crystal	system	method	Q_Bader(In), mean [e]	Q_Bader(Hf), mean [e]	Q_Bader(O), mean [e]
indium-doped HfO2, antipolar orthorhombic phase (Pbca), 6.25% of cation sites doped, 1.56% of oxygen sites vacant as compensation	εxx = εyy = +2% referred to the polar phase's (111) plane, this phase's own lowest-energy orientation, one SQS realization, Hf30In2O63	r2SCAN+rVV10	2.01	2.73	-1.36